Simulation summary

* a-SiO2 slab with a surface OH concentration of 4.1 per nm², reaction O-H* + O-La(OH)2* → (O)2La(OH)* + H2O (condensation; following O-H* + LaCp3 → O-La(C5H5)2* + CpH and then O-La(C5H5)2* + H2O → O-La(C5H5)(OH)* + CpH and then O-La(C5H5)(OH)* + H2O → O-La(OH)2* + CpH; the grafted La is bonded to two O and three OH of the surface), 1.45 nm² supercell: r²SCAN+rVV10 (remark: not checked against measurements; one patch of a glass that a learned potential made; other bonds change too) activation barrier from the start of the path 0.03 eV, Ea,rev (from adsorbed products) 0.22 eV, overall energy barrier including desorption (largest rise from any state to a subsequent one) 0.94 eV
* Cl-Ge(111) surface with each top Ge atom singly terminated, etch step F(g) → F (on the site's own Ge), with none of the surface's bonds parted (the first reaction of F• near the Ge-Ge back bond of (*Ge)3GeCl), 1.25 nm² surface cell: HSE06-D3(BJ)//r²SCAN+rVV10 (remark: this method missed its lab check on barriers; a barrierless path may exist; a state is metallic, and so sensitive to the k-mesh; another bond may react more easily; its electronic state is in doubt; semilocal DFT tends to lower or remove radicals' barriers; the etchant has already bound at the start; the saddle may be that of another motion) activation energy relative to the start of the reaction path 0.14 eV, E(TS) − E(separated reactants) -1.91 eV